We ran PBEsol ΔSCF on r²SCAN+rVV10 geometries on a surface Ir atom (bonded to 9 Ir, and to Mo of the adsorbate; 1.3 Å below the adsorbate-free surface's top heavy atom) beside reacted MoCl5 (split into Cl4Mo (on Ir and O) and Cl (on Ir)) on Ir(111) with one fcc-bound O atom per four top-layer Ir atoms (2×2 periodicity) (surface concentration Γ = 0.98 nm⁻²) (remark: its lab check passed, but had no case like this; other products may be lower) and found that its EB(Ir 4f7/2) (EF = 0, calibrated to one experimental line) is 60.63 eV and its Ir 4f7/2 binding energy shift relative to the substrate peak is -0.18 eV.